Calculated properties

brannerite-type magnesium metavanadate by r2SCAN+rVV10 → STH level depth 1.81 eV, hole self-trapping energy 0.459 eV
CaAl4O7 in C2/c by HSE06 hybrid DFT → theoretical electronic band gap 5.82 eV
Mn3Ga2Al2 in C2/m by r2SCAN meta-GGA → ΔE for the lowest-energy site swap of two unlike atoms 0.04 eV
iridium copper boride Ir₄CuB₃ in No. 47, (001) facet by RPBE → DFT-RPBE adsorption energy E_ads of H -0.58 eV, E_ads of CO (RPBE) -1.729 eV, ΔE_H* − ΔE_CO* from RPBE 1.15 eV
ordered ZnSn₀.₅Ge₀.₅P₂(110) slab in No. 82, atoms: as cut, against: water by r2SCAN+rVV10 → VBM depth below vacuum (semi-local functional) 5.33 eV, CBM depth below vacuum (semi-local functional) 3.94 eV, E_CBM − E(H⁺/H₂) at pH 7 (semilocal functional, vacuum energy scale) 0.09 eV, E(O₂/H₂O) − E_VBM (semilocal DFT, pH 7) 0.08 eV, limiting driving force for water splitting at pH 7 (semilocal DFT) 0.08 eV
B2 nickel beryllide by r2SCAN meta-GGA → RMS Fermi velocity vF,rms 4.91 10⁵ m/s, plasma frequency ωp along a 6.59 eV, plasma frequency along the b axis 6.59 eV, c-axis plasma frequency 6.59 eV
Fe-Co compound Fe₉Co₇ in No. 221, (100) facet by r2SCAN meta-GGA → specific surface energy 3.02 J/m²
Sr₃SbBO₃ in No. 194 by r2SCAN meta-GGA → electronic contribution to the dielectric constant from r2SCAN 4.73